Computed values

Q: What does r2SCAN meta-GGA give for AlPt₄La [#65]?
A: The states at the Fermi level per eV per atom of its element (La 5d) is 0.26, the states at the Fermi level per eV per atom of its element (La 4f) is 0.035, the states at the Fermi level per eV per atom of its element (Pt 5d) is 0.20 and the states at the Fermi level per eV per atom of its element (Al 3p) is 0.23.